Calculated properties

crystal, system, functional, remark, energy of adsorption (negative = exothermic) [eV]
CH3/Ir(211) with 1.6 acac nm⁻² preadsorbed, "1.82 nm² cell, acac: acetylacetonate", RPBE//rev-vdW-DF2, the same calculation in rev-vdW-DF2 missed its lab check on clean surfaces; the layer has a lower arrangement that the search missed; the search may have missed a lower arrangement of the layer, -2.02
Zn(C2H5)2/Ru(0001) with 2.5 acac nm⁻² preadsorbed, "1.59 nm² cell, acac: acetylacetonate", rev-vdW-DF2, "this method missed its lab check on clean surfaces; an adsorbed state may be short-lived; only a state on top of the layer, and a chemisorbed one may have been missed", -0.52